Formula & Space group & Functional & Result \\
\hline
CsAlGe3O8 & P-1 & r2SCAN+rVV10 & calculated minimum direct band gap 4.21 eV \\
trigonal Rb$_3$ScV$_2$O$_8$ & P$\bar{3}$m1 & r2SCAN+rVV10 & mean atomic volume 16 A^3/atom \\
Li2Mo3N2S4 & Cm & r2SCAN meta-GGA & mean atomic volume 14 A^3/atom \\
cubic Cs$_2$SnI$_6$ & Fm$\bar{3}$m & r2SCAN+rVV10 & density 4.86 g/cm³; E$_{coh}$ 2.61 eV/atom \\
orthorhombic Ta$_4$PtB$_4$ & Immm & DFT (PBE) & density 14.94 g/cm³; ΔE vs. competing phases 55 meV/atom; E$_{coh}$ 7.75 eV/atom; density of states at the Fermi level 0.40 per eV per atom \\
NaAsSe2 & Cc & r2SCAN+rVV10 & total magnetic moment per atom 0.0 Bohr magnetons per atom \\
BaTiN2 & P4/nmm & r2SCAN meta-GGA & total magnetic moment per atom 0.0 Bohr magnetons per atom \\
orthorhombic Rb$_2$GeO$_3$ & Cmc2$_1$ & r2SCAN+U & heat of formation -1.9 eV/atom \\